{"compound": "α-Al2O3", "space_group": "#167", "system": "O monovacancy next to Al-site Mg (V_{O}–Mg_{Al}), charge 0, spin 1/2, about C1 symmetry, nucleus: Al with 5 O at 1.79 to 1.98 Å, 3.72 Å from the atom with the most spin", "method": "r2SCAN on HSE06 geometries", "quadrupole coupling eQVzz/h of ²⁷Al [MHz]": 5.34, "net spin on the atom (in its Voronoi cell) [electrons]": 0.102}
{"compound": "wurtzite AlN", "space_group": "P63mc", "system": "O on N's site, charge 0, spin 1/2, about Cs symmetry, nucleus: Al with 4 N at 1.87 to 1.91 Å, 3.11 Å from the atom with the most spin, mean of 2 alike", "method": "DD-PBE0 on HSE06 geometries", "remark": "this charge is never the stable one", "quadrupole coupling eQVzz/h of ²⁷Al [MHz]": 1.99, "net spin on the atom (in its Voronoi cell) [electrons]": 0.011}